DFT results

ωB97M-V//ωB97X-D3(BJ) run on gas-phase protolysis TaH3Cp2 + HCl → TaH3CpCl + CpH (remark: this method missed its lab check on activation energies) finished: activation enthalpy ΔH‡ at 298 K for the singlet pathway from isolated reactants = 164.6 kJ/mol
r2SCAN run on Ti2AlC [No. 194], Mn+1AXn (MAX) phase, pulled along [2-1-10], remaining stress components fully relaxed finished: transverse strain along [0001] at 15% tensile strain = -2.6 %, transverse strain along [0001] at 17.5% tensile strain = -3.0 %, transverse strain along [0001] at 20% tensile strain = -3.4 %, transverse strain along [0001] at 21.2% tensile strain = -3.7 %, transverse strain along [0001] at 22.5% tensile strain = -3.9 %
r²SCAN ΔSCF run on amorphous Ga-Zn-O with Ga:Zn = 2:1, Ga atom (neighbours O at 1.83, 1.85, 1.96 and 1.99 Å; nearest metal Zn at 2.68 Å; 2.74 Å from the defect) at an O vacancy (charge +2; the missing O was bonded to 3 Ga; nearest metals Ga at 2.7 Å, Ga at 2.7 Å, Ga at 3.3 Å, Zn at 3.3 Å and Ga at 3.3 Å) (remark: not checked against measurements; a learned potential made the glass; without the cell's charged background, about 0.2 eV higher per unit of positive charge) finished: Ga 2p core-level binding energy shift relative to the Ga average in the defect-free film = 0.49 eV
r2SCAN run on Nb2N [No. 162], cadmium incorporated on the niobium sublattice (Cd_Nb) (remark: not checked against measurements) finished: Cd impurity formation energy, referenced to bulk Cd and bulk Nb = 3.08 eV
LAK on r²SCAN geometries run on F_O-doped Zn2SnO4 (P4122) at 6.25% site fraction, 3.1×10²¹ F/cm³, ordered neutral dopants, site coordinated by 3 Zn + 1 Sn, undoped-host r2SCAN lattice, point symmetry 1, no SOC (remark: not checked against measurements; another form is close in energy, and other methods may prefer it) finished: zone-folding-corrected Fermi velocity ratio v_F(doped)/v_F(undoped band) = 0.96, unfolded spectral weight at the Fermi level = 94 %, F contribution to the band at the Fermi level = 3.3 %, wavefunction weight of the undoped band on the replaced atom at k_F = 3.4 %
HSE06 ΔSCF on r²SCAN geometries run on 4H-SiC [No. 186], vanadium incorporated on the silicon sublattice adjacent to interstitial carbon, 4H polytype, charge -1, on the Si site with 4 C at 1.88 to 1.89 Å and the C site with 4 Si at 1.89 Å, atom: C with 1 C at 1.39 Å and 1 V at 1.63 Å, part of the defect (remark: such values missed their lab check) finished: C 1s core-level binding energy shift relative to the average over C sites in the perfect crystal = -1.19 eV
LAK ΔSCF on r²SCAN geometries run on amorphous In-Ga-O with In:Ga = 1:1, O atom (neighbours Ga at 1.86 Å (which has 4 O), Ga at 1.96 Å (4 O), In at 2.06 Å (6 O); 3.01 Å from the defect) at an O vacancy with one H 2.1 Å away (charge -1; as H on metal; the missing O was bonded to 2 In and 1 Ga; the metals nearest to the vacant site are Ga at 1.6 Å, In at 2.0 Å, In at 2.2 Å, In at 3.7 Å and Ga at 3.7 Å) (remark: not checked against measurements; a learned potential made the glass; it may ionize in a larger cell; metals trap two of the electrons, and in HSE06 such forms are almost never as stable as charge +1; without the cell's charged background, about 0.2 eV higher per unit of positive charge) finished: O 1s core-level binding energy shift relative to the O average in the defect-free film = -0.54 eV
PBEsol on HSE06 geometries run on HfO2 [No. 29], zirconium incorporated on the hafnium sublattice adjacent to a missing oxygen atom (Zr_Hf–v_O), +1 charge state, spin-1/2, at the O site with 3 Hf neighbors at an average distance of 2.10 Å, near-C1 symmetry (remark: the electron may be partly the host's own) finished: N↑ − N↓ summed over all Hf atoms = 0.36 electrons, N↑ − N↓ summed over all O atoms = 0.37 electrons, N↑ − N↓ summed over all Zr atoms = 0.26 electrons
r2SCAN run on amorphous In-Ga-Zn-O (In:Ga:Zn = 3:2:1), O atom (bonded to 1 In and 2 Ga; 3.94 Å from the defect) at interstitial H (charge -1; as H on metal; nearest metals Ga at 1.5 Å, In at 2.3 Å, Ga at 3.4 Å, Ga at 3.7 Å and Zn at 3.8 Å) (remark: such values missed their lab check; a learned potential made the glass; usually not the lowest form at this charge; includes a lasting rearrangement of the glass) finished: ¹⁷O quadrupolar coupling constant C_Q = 4.80 MHz, η (EFG) = 0.48
r²SCAN molecular dynamics run on freestanding monolayer h-BN, one impact of a neutral 25 eV H atom, 0° incidence (along the surface normal), flight line 0.71 Å from B and 0.73 Å from N in the top plane, slab temperature 0 K, depth = distance below the highest host atom, negative if above (remark: one trajectory, not a mean) finished: projectile's kinetic energy 0.1 fs into the simulation = 25.04 eV, projectile's kinetic energy 1 fs into the simulation = 24.98 eV, projectile's kinetic energy 2 fs into the simulation = 24.52 eV, projectile's kinetic energy 2.9 fs into the simulation = 22.60 eV, projectile's kinetic energy 3.8 fs into the simulation = 14.31 eV, projectile's kinetic energy 3.9 fs into the simulation = 12.42 eV
r²SCAN+rVV10 run on Ir(111) with a (2×2) O adlayer at quarter-monolayer coverage in fcc hollows, gain peak (mostly the C-C stretch of CH bonded to two C and Pt; the lower in wavenumber of 2 such) in the infrared difference spectrum (after less before, reacting groups only, field normal to the surface, 20 cm-1 line width) of the step Pt(MeCp)Me3 → C9H15Pt* + H* (Pt(MeCp)Me3 dissociates at a C-H bond of the ring's methyl), simulation cell of 1.0 nm² (remark: such values missed their lab check in r2SCAN+rVV10; the product may have lower forms) finished: harmonic frequency = 1421 cm-1
LAK on r²SCAN geometries run on amorphous In-Zn oxide (In:Zn = 2:1), In atom (neighbours O at 2.05, 2.11, 2.12, 2.20 and 2.33 Å; nearest metal Zn at 3.03 Å; 2.74 Å from the defect) at interstitial H (charge +1; as a hydroxyl; nearest metals In at 2.6 Å, In at 2.6 Å, In at 2.7 Å, Zn at 2.8 Å and Zn at 2.9 Å) (remark: such values missed their lab check, which had only other elements; a learned potential made the glass) finished: ¹¹⁵In quadrupolar coupling constant C_Q = 283 MHz, η (EFG) = 0.70
LDA on r²SCAN+rVV10 geometries run on metal-ferroelectric-metal stack of (111)-oriented Pca2_1 Hf0.5Zr0.5O2 and Rh(111) electrodes at zero bias, 6 cation planes thick, ordered alloy, fcc Rh strained to fit the film, abrupt single-domain model, polarization counted from cubic fluorite, polarized from bottom to top, with one O vacancy just above cation plane 4 from the bottom (by its place in the cubic fluorite), on a site that is threefold in the bulk, one per 45 Å², neutral cell (remark: not checked against measurements; includes a local reversal of the film's polarization; the defect may be spread over several sites; includes a change in the film far from the defect; includes a slide or shear of the stack; includes the electrode's rearranging) finished: energy of vacancy formation (uncorrected, O2 reservoir at 0 K) = 4.88 eV
HSE06 run on monoclinic ZrO2, silicon incorporated on the zirconium sublattice adjacent to strontium incorporated on the zirconium sublattice (Si_Zr–Sr_Zr), charge -1, spin 1/2, about C1 symmetry, nucleus: Zr with 7 O at 2.07 to 2.28 Å, 2.17 Å from the atom with the most spin (remark: this charge is never the stable one) finished: net unpaired spin inside the atomic Voronoi polyhedron = -0.001 electrons, integrated s spin density inside the atomic PAW sphere = -0.001 electrons, N_d↑ − N_d↓ in the atom's PAW sphere = -0.003 electrons
ωB97X-D3(BJ) run on gaseous V(NtBu)Cl3, name: (tert-butylimido)trichlorovanadium finished: stockholder (Hirshfeld) charge on V = 0.37 e, sum of Hirshfeld atomic charges over the N-t-Bu ligand = 0.06 e, Hirshfeld charge per Cl atom = -0.14 e
r²SCAN+rVV10 run on adsorbate-free Si(001)-(2x1), band of the Si-H stretch of SiH bonded to three Si (one mode per cell) at the reacting site after the step Ge2H6(g) → Ge2H5* + H* (at neighbouring atoms of two dimers in one row (bare Si and bare Si)), simulation cell of 2.4 nm² (remark: not checked against measurements; the product may have lower forms) finished: IR band intensity per simulation cell (electric field along the surface normal) = 11 km/mol